Within LDA on r2SCAN+rVV10 geometries, a (001)-oriented polar orthorhombic Hf0.5Zr0.5O2 film (space group Pca2_1) between two short-circuited IrAl(110) electrodes (8 cation planes thick, ordered alloy, CsCl-type IrAl strained to fit the film, abrupt single-domain model, polarization counted from cubic fluorite) (remark: the same calculation in HSE06 missed its lab check) is found to have an electron Schottky barrier height with polarization pointing away from the interface of 1.84 eV, an EC − EF at the interface that the polarisation points towards of 1.84 eV, a p-type SBH (polarization away from the interface) of 2.16 eV and a depth of the valence-band maximum below the electrode Fermi level (P toward the interface) of 2.17 eV.